r²SCAN+rVV10 run on rhombohedral Tl4GaSi3Te9 [#166] finished: crystallographic density D_x = 5.85 g/cc, ΔE vs. competing phases = 111 meV per atom, cohesive energy E_c = 3.06 eV/atom
r²SCAN+rVV10 run on hexagonal AcInGa [#186] finished: crystallographic density D_x = 7.92 g/cc, ΔE vs. competing phases = 26 meV per atom, cohesive energy E_c = 3.84 eV/atom, DOS at E_F = 0.50 per eV per atom